Calculated properties

Formula; Symmetry; Method; VRH shear modulus G [GPa]; Young's modulus (Voigt–Reuss–Hill average) [GPa]; c11 [GPa]; c12 [GPa]; c13 [GPa]; c33 [GPa]
Hf4N5V; R-3m; PET-OMat-S (machine-learned potential); 136.6; 345.6; 409.0; 149.7; 172.5; 402.2